Simulation summary

[SCAN+rVV10] Sc₅PtNi₄ (space group P4/mmm), neutral point defect V_Sc (site 3 of 3), 40-atom cell, from the pure elements (remark: doubtful: it includes the strain energy of another functional's geometry): ΔEf = 3.38 eV
[GGA-PBEsol] Zr₃Au₂In (space group P4/mmm), point defect Ti_Zr (next to 4 Au, 4 In and 4 Zr), 1 in 12: density of electronic states g(E) within roughly 0.4 eV on either side of the Fermi level = 0.912 states/eV per atom
[r2SCAN+D3(BJ)-ATM] A15 Mo₃Ir, point defect Hf_Mo, 4.17% Hf (remark: doubtful): density of electronic states g(E) within roughly 0.4 eV on either side of the Fermi level = 1.030 states/eV per atom
[r²SCAN] PtCd4 (space group I4/m): density of electronic states g(E) within roughly 0.4 eV on either side of the Fermi level = 0.250 states/eV per atom